Calculated properties

formula & symmetry & case & experimental value & functional & result \\
\hline
orthorhombic Ba15 Ni2 P2 & Immm & - & - & r²SCAN & density 3.56 g/cm^3; cohesion energy 2.67 eV per atom; Fermi-level density of states 0.86 per eV per atom \\
rhombohedral Ag2 Cl6 Tc1 & R-3 & - & - & r2SCAN+rVV10 & density 4.33 g/cm^3; energy above the convex hull of competing phases -30 meV/atom; cohesion energy 3.22 eV per atom \\
HgFeF6 & P-1 & - & - & r2SCAN+U+rVV10 & density 5.77 g/cm^3; energy above the convex hull of competing phases 29 meV/atom \\
rhombohedral C1 Hf1 N1 Sc1 & R-3m & - & - & r²SCAN & density 8.56 g/cm^3; energy above the convex hull of competing phases 114 meV/atom; cohesion energy 7.22 eV per atom; Fermi-level density of states 0.077 per eV per atom \\
monoclinic Na2 S4 Si1 Zn1 & Pc & - & - & r2SCAN+rVV10 & density 2.59 g/cm^3; energy above the convex hull of competing phases 29 meV/atom; cohesion energy 3.74 eV per atom \\
tetragonal Ag1 Rb1 Te2 & I4/mmm & - & - & r2SCAN+rVV10 & density 5.67 g/cm^3; energy above the convex hull of competing phases 16 meV/atom; cohesion energy 2.83 eV per atom; Fermi-level density of states 0.43 per eV per atom \\
tetragonal Os5 Rh2 Ta9 & I4/mmm & - & - & GGA-PBE & density 17.62 g/cm^3; cohesion energy 8.20 eV per atom; Fermi-level density of states 0.91 per eV per atom \\
tetragonal Mn2 Ni2 O1 P2 & I4/mmm & - & - & r2SCAN+rVV10 & density 6.02 g/cm^3; energy above the convex hull of competing phases 151 meV/atom; cohesion energy 4.69 eV per atom; Fermi-level density of states 0.51 per eV per atom \\
rhombohedral In1 Sn1 Te1 & R-3m & - & - & r2SCAN+rVV10 & density 5.62 g/cm^3; energy above the convex hull of competing phases 16 meV/atom; cohesion energy 3.12 eV per atom; Fermi-level density of states 0.00 per eV per atom \\
Cs2TiO3 & Cmcm & - & - & GGA-PBE & density 4.14 g/cm^3; energy above the convex hull of competing phases 8 meV/atom; cohesion energy 5.08 eV per atom \\
La3C14 & C2/m & - & - & r²SCAN & density 4.71 g/cm^3; Fermi-level density of states 0.25 per eV per atom \\
monoclinic Fe1 Sb1 Te1 & P2$_{1}$/c & - & density 7.97 g/cm³ (arsenopyrite type, 298 K, X-ray density) & r2SCAN+rVV10 & density 8.39 g/cm^3; energy above the convex hull of competing phases 65 meV/atom; cohesion energy 3.42 eV per atom \\
tetragonal Al2 La1 Sc1 & P4/mmm & - & - & r²SCAN & density 4.24 g/cm^3; energy above the convex hull of competing phases 51 meV/atom; cohesion energy 4.21 eV per atom; Fermi-level density of states 0.49 per eV per atom \\
Cs2Hg2I5Br & P1 & no spin & - & r²SCAN & density 4.51 g/cm^3; cohesion energy 1.97 eV per atom \\
trigonal Cs1 Ni3 Pb1 Sn4 & P3m1 & - & - & r²SCAN & density 6.87 g/cm^3; energy above the convex hull of competing phases 60 meV/atom; cohesion energy 3.58 eV per atom; Fermi-level density of states 0.58 per eV per atom \\
La2CuSnO6 & P21/c & - & - & r²SCAN & density 7.03 g/cm^3; energy above the convex hull of competing phases 21 meV/atom; cohesion energy 5.81 eV per atom \\
triclinic Ni8 O23 Sr8 & P1 & - & - & r2SCAN+U & density 5.29 g/cm^3; energy above the convex hull of competing phases 27 meV/atom \\
cubic S2 Sn1 Tl1 & Fd-3m & - & - & r²SCAN & density 6.47 g/cm^3; energy above the convex hull of competing phases 98 meV/atom; cohesion energy 3.22 eV per atom; Fermi-level density of states 0.59 per eV per atom \\
tetragonal Mn1 O6 Sr4 & I4/mmm & - & - & r²SCAN & density 5.23 g/cm^3; energy above the convex hull of competing phases 5 meV/atom; cohesion energy 5.34 eV per atom \\
VO2 & P4/nmm & - & VO2 (monoclinic, P21/c): density 4.65 g/cm³ (X-ray density) & r2SCAN+U & density 4.32 g/cm^3; energy above the convex hull of competing phases 116 meV/atom \\
KCd4P3 & R-3m & - & - & r2SCAN+rVV10 & density 5.02 g/cm^3; energy above the convex hull of competing phases -32 meV/atom; cohesion energy 2.40 eV per atom \\
orthorhombic Li2 Mg1 O2 & Fdd2 & - & - & r²SCAN & density 2.36 g/cm^3; energy above the convex hull of competing phases 114 meV/atom; cohesion energy 4.37 eV per atom \\
hexagonal P1 Pd3 Si2 Ti3 & P-62m & - & - & r²SCAN & density 6.92 g/cm^3; cohesion energy 5.22 eV per atom; Fermi-level density of states 0.48 per eV per atom \\
triclinic Br1 Gd1 O4 W1 & P-1 & - & - & r2SCAN+rVV10 & density 6.44 g/cm^3; energy above the convex hull of competing phases -4 meV/atom; cohesion energy 6.38 eV per atom \\
cubic Al1 Co6 Lu6 Ni16 & Fm-3m & - & - & r²SCAN & density 10.03 g/cm^3; energy above the convex hull of competing phases 24 meV/atom; cohesion energy 4.90 eV per atom; Fermi-level density of states 0.48 per eV per atom \\
CoAs & Pnma & - & density 8.22 g/cm³ (orthorhombic, 298 K) & GGA-PBE & density 8.25 g/cm^3; energy above the convex hull of competing phases -41 meV/atom; cohesion energy 4.28 eV per atom; Fermi-level density of states 0.52 per eV per atom \\
Ti5MoSb2 & P-4m2 & - & - & r²SCAN & density 6.91 g/cm^3; energy above the convex hull of competing phases 32 meV/atom; cohesion energy 4.68 eV per atom; Fermi-level density of states 0.78 per eV per atom \\
trigonal Cr1 In1 Te4 Zn2 & P-3m1 & - & - & r2SCAN+rVV10 & density 5.97 g/cm^3; energy above the convex hull of competing phases 76 meV/atom; cohesion energy 2.87 eV per atom; Fermi-level density of states 0.16 per eV per atom \\
orthorhombic F1 O5 Sb1 W1 & Imma & - & - & r²SCAN & density 4.85 g/cm^3; cohesion energy 5.09 eV per atom \\
rhombohedral Tb1 Te5 Tl4 & R-3m & - & - & r2SCAN+rVV10 & density 8.00 g/cm^3; energy above the convex hull of competing phases 68 meV/atom; Fermi-level density of states 0.38 per eV per atom \\
orthorhombic B2 Cd1 Ni2 & Cmmm & - & - & r²SCAN & density 8.14 g/cm^3; energy above the convex hull of competing phases 110 meV/atom; cohesion energy 4.64 eV per atom; Fermi-level density of states 0.24 per eV per atom \\
hexagonal Au3 Na2 Sn1 & P6$_{3}$/mmc & non-spin-polarized & - & r²SCAN & density 9.87 g/cm^3; cohesion energy 2.95 eV per atom; Fermi-level density of states 0.27 per eV per atom \\